Pt3Pd3Rh (R-3, #148) by r2SCAN meta-GGA => magnetization M 0.51 Bohr magnetons per atom
Zn2Co2La5 (Cmce, #64) by r2SCAN meta-GGA => magnetization M 0.00 Bohr magnetons per atom
Sn2MnSbO8 (Cmmm, #65), Sb-121 Mossbauer data by r2SCAN meta-GGA => isomer shift (IS) at the Sb site relative to InSb 8.48 mm/s, Mössbauer quadrupole coupling of antimony 1.34 mm/s, EFG Vzz (Sb) -3.05 ×10²¹ V/m², η of the EFG at Sb 0.09
NaRb2Br3 (C2/c, #15) by r²SCAN+rVV10 shifted to the HSE06 gap => zero-frequency electronic refractive index 1.63, ion-clamped dielectric constant 2.65, RI at 589 nm 1.65, birefringence Δn at long wavelengths 0.005, birefringence (λ = 589 nm) 0.005, Abbe number (νd) 37
RuCoSrO6 (P312, #149) by r²SCAN+U shifted to the HSE06 gap => zero-frequency electronic refractive index 3.01, ion-clamped dielectric constant 9.05, RI at 589 nm 2.27, birefringence Δn at long wavelengths 0.670, birefringence (λ = 589 nm) 0.335, E_onset (direct absorption, α = 1/μm) 1.49 eV
Cr2Nb4C3P3 (C2/c, #15) by r2SCAN meta-GGA => free-carrier plasma frequency 2.52 eV, rms electron group velocity at EF 2.79 ×10⁵ m/s, resistivity–mean free path product (ρλ) 25.9 ×10⁻¹⁶ Ω m², lowest Drude plasma frequency 2.40 eV, maximum plasma energy ħω_p 2.63 eV, ρλ product along the best axis 24.7 ×10⁻¹⁶ Ω m²
CuPd3Zr8 (P4/mmm, #123) by r2SCAN meta-GGA => ΔEf -0.40 eV atom⁻¹
CoZnPb2O6 (R3, #146) by r²SCAN+U => density of states at the Fermi level 0.033 per eV per atom
kappa-Na2Si2O5 by r2SCAN meta-GGA => first-neighbor distance r(Si–O) 1.58 Å, first-neighbor distance r(Na–O) 2.29 Å
RhNb3Ti4 (Pmmm, #47) by r2SCAN meta-GGA => largest local spin moment inside an integration sphere 0.60 μB
BiPd9Sb2 (P4/mmm, #123) by r2SCAN meta-GGA => cell volume per atom 16.6 Å³ per atom
GaInMg14 (P4/mmm, #123) by r2SCAN meta-GGA => small-sphere absorption in water over the 400–700 nm range 5.7 μm²/μm³, small-sphere absorption in water over the 700–1350 nm range 1.3 μm²/μm³
Mn2YP2 (I4/mmm, #139) by r2SCAN meta-GGA => EFG Vzz (P) 2.41 ×10²¹ V/m², η of the EFG at P 0.38
MoBa3O6 (P21/c, #14) by r2SCAN meta-GGA => me* along b 0.80 m₀, electron effective mass in a direction tilted 17 degrees from the a axis 0.86 m₀, effective electron mass at 17° to the ab-plane normal 1.5 m₀
AlPdNi4As (P4/mmm, #123) by r2SCAN meta-GGA => bare conduction-electron plasma energy Ep 2.93 eV, minimum principal-axis bare plasma energy ħω_p,min 2.75 eV, lowest plasmon energy 17.04 eV, plasmonic quality factor −ε1/ε2 at 633 nm 0.44, solar energy absorption of an opaque layer 36 %, daylight transmittance of a 10 nm film 22 %
ZnTl2CsCl5 (I4/mcm, #140) by r²SCAN+rVV10 => electron effective mass in the ab plane 0.56 m₀, electron effective mass along c 1.1 m₀